DFT results

formula & case & theory & remark & log10 of the ratio of the uptake rate on W(110) to that on SiO$_2$ at 150 °C \\
\hline
pair of bare W(110) and, as its reference, amorphous SiO$_2$ with 4.1 OH/nm² & initial uptake of tricarbonyl(trimethylenemethane)ruthenium after the inhibitor 3-hexyne (100 Pa; a full layer wherever it stays), precursor at 10 Pa & transition-state theory on r2SCAN+rVV10 (no better than guessing on published processes) & this method missed its lab check on sticking probabilities; first steps on ideal surfaces, not a film's selectivity; one patch of a glass that a learned potential made; the reference surface relaxed to a lower form; the slab has a lower form; this approach missed its lab check on selectivity; uptake on W(110) is rough & -25.8 \\